4H-silicon carbide, tantalum interstitial / DD-RSH-CAM (remark: a lower state may be missing; spin-orbit coupling matters here, and is left out; less sure for a partly filled d or f shell; this method missed its lab check) / charge-state transition level (+1/0) referenced to the VBM 2.47 eV / charge-state transition level (+1/0) under the CBM 0.87 eV / charge-state transition level (0/-1) referenced to the VBM 2.83 eV / charge-state transition level (0/-1) under the CBM 0.51 eV
Si (silicon), substitutional copper, total magnetic moment 1 μB for q = 0 and 0 μB for q = -1 / HISS (remark: the spin is unsure; this method missed its lab check) / charge-state transition level (0/-1) referenced to the VBM 0.69 eV / charge-state transition level (0/-1) under the CBM 0.74 eV; vs observed: Si (Fd-3m): defect level above the valence band 0.46 eV (for Cu, acceptor, substitutional), defect level above the valence band 0.24 eV (for Cu, acceptor)
GaN (gallium nitride), nitrogen on the gallium site, μ_tot(q = +2) = 0 μB, μ_tot(q = +1) = 1 μB, q = +1 in a metastable atomic configuration / HISS (remark: this method missed its lab check) / charge-state transition level (+2/+1) referenced to the VBM 1.32 eV / charge-state transition level (+2/+1) under the CBM 2.74 eV
monoclinic hafnium oxide, gold at the hafnium position / DD-RSH-CAM (remark: spin-orbit coupling matters here, and is left out; less sure for a partly filled d or f shell) / charge-state transition level (+1/-1) referenced to the VBM 1.86 eV / charge-state transition level (+1/-1) under the CBM 4.92 eV / charge-state transition level (-1/-2) referenced to the VBM 3.83 eV / charge-state transition level (-1/-2) under the CBM 2.95 eV / charge-state transition level (-2/-3) referenced to the VBM 4.30 eV / charge-state transition level (-2/-3) under the CBM 2.48 eV
MoS2 (2H, freestanding monolayer, 2% biaxial compression) with Re in place of one Mo atom / DFT-HSE06 (remark: such values missed their lab check) / charge-state transition level (+1/0) referenced to the VBM 1.66 eV / charge-state transition level (+1/0) under the CBM 0.84 eV / absolute (+1/0) transition level (vacuum level = 0) -4.62 eV
InGaZnO4 [P2/m], Se on O's site, with its cations ordered, on the O site with 2 Ga + 2 Zn neighbours at a mean 2.03 Å, net spin 1 μB at charge +1 and 0 μB at charge 0, in a metastable form at charge 0 / DD-r2SCAN (remark: one charge is never the lowest (negative U)) / charge-state transition level (+1/0) referenced to the VBM 1.72 eV / charge-state transition level (+1/0) under the CBM 2.36 eV
wurtzite cadmium selenide, boron interstitial / DD-RSH-CAM (remark: a lower state may be missing; spin-orbit coupling matters here, and is left out; this method missed its lab check) / charge-state transition level (+3/+1) referenced to the VBM 1.38 eV / charge-state transition level (+3/+1) under the CBM 0.72 eV / charge-state transition level (+1/0) referenced to the VBM 1.96 eV / charge-state transition level (+1/0) under the CBM 0.14 eV
(NO)_Se in free-standing monolayer 2H-WSe2 / r2SCAN+rVV10 with spin–orbit coupling (remark: such values missed their lab check) / charge-state transition level (+1/0) referenced to the VBM -0.37 eV / charge-state transition level (+1/0) under the CBM 1.78 eV / absolute (+1/0) transition level (vacuum level = 0) -5.46 eV / charge-state transition level (0/-1) referenced to the VBM 0.76 eV / charge-state transition level (0/-1) under the CBM 0.65 eV / absolute (0/-1) transition level (vacuum level = 0) -4.33 eV